DFT results

monoclinic LiBaAl3N4 (Cm) by G0W0 from r2SCAN -> calculated excess of the least direct gap over the band gap by G0W0, before the exciton 0.07 eV
hexagonal H2SiCO (P-62m) by G0W0 from r2SCAN -> calculated excess of the least direct gap over the band gap by G0W0, before the exciton 0.00 eV
brookite (titanium dioxide) by G0W0 from r2SCAN -> calculated excess of the least direct gap over the band gap by G0W0, before the exciton 0.00 eV
CaAl2ThO6 (P21/m) by G0W0 from r2SCAN -> calculated excess of the least direct gap over the band gap by G0W0, before the exciton 0.09 eV
trigonal Li2La8Si6O24(O2) (P-3) by G0W0 from r2SCAN -> calculated excess of the least direct gap over the band gap by G0W0, before the exciton 0.04 eV
hexagonal Li2CaOS (P63/mmc) by G0W0 from r2SCAN -> calculated excess of the least direct gap over the band gap by G0W0, before the exciton 0.00 eV
monoclinic KTmZrSe4 (P2/c) by G0W0 from r2SCAN (remark: 4f levels left out) -> calculated excess of the least direct gap over the band gap by G0W0, before the exciton 0.00 eV
rhombohedral Ba9Ni4Sn5O27 (R-3m) by G0W0 from r2SCAN -> calculated excess of the least direct gap over the band gap by G0W0, before the exciton 0.03 eV
monoclinic Rb2Zn2O3 (C2/m) by G0W0 from r2SCAN -> calculated excess of the least direct gap over the band gap by G0W0, before the exciton 0.00 eV
monoclinic ZrSnO3 (P21/c) by G0W0 from r2SCAN -> calculated excess of the least direct gap over the band gap by G0W0, before the exciton 0.01 eV
Al5Si4C4N5 (P3m1) by G0W0 from r2SCAN -> calculated excess of the least direct gap over the band gap by G0W0, before the exciton 1.23 eV
ZnSnP2 (P-4m2) by G0W0 from r2SCAN -> calculated excess of the least direct gap over the band gap by G0W0, before the exciton 0.02 eV
tetragonal Cs2NaLi4SbTe2 (I4/mmm) by G0W0 from r2SCAN -> calculated excess of the least direct gap over the band gap by G0W0, before the exciton 0.00 eV
monoclinic LiAg2GaF6 (P21/c) by G0W0 from r2SCAN -> calculated excess of the least direct gap over the band gap by G0W0, before the exciton 0.00 eV
tetragonal La2BiInO7 (P4122) by G0W0 from r2SCAN -> calculated excess of the least direct gap over the band gap by G0W0, before the exciton 0.00 eV